First-principles data

SnSi5C6 [P31m], (10-10) surface, 9.5 Å film
functional: SevenNet-l3i5 (machine-learned potential)
surface energy: 2.41 J/m²

Lu2Si2O7 [C2/m], (110) surface, 15.9 Å film
functional: PBE
surface energy: 0.96 J/m²

orthorhombic ordered Ga₀.₅Al₀.₅Sb(010) [Pmc2₁, No. 26], 7.6 Å film
functional: SevenNet-0 (machine-learned potential)
surface energy: 0.41 J/m²

TaNbSb2 [Imm2], (010) surface, 7.5 Å film
functional: PBE
surface energy: 1.63 J/m²

trigonal PdNi₂(101̄0) [P3̄m1, No. 164], 11.4 Å film
functional: PBE
remark: doubtful
surface energy: 1.70 J/m²

monoclinic AgP₂(100) [P2₁/c, No. 14], 11.3 Å film
functional: PBE+D3
surface energy: 0.65 J/m²

cuprite (Cu₂O), (111) surface plane, 9.8 Å film
functional: PBEsol
surface energy: 0.91 J/m²

marcasite-type FeSe₂(100) [Pnnm, No. 58], 21.2 Å film
functional: SCAN
remark: doubtful: it includes the strain energy of another functional's geometry
surface energy: 1.79 J/m²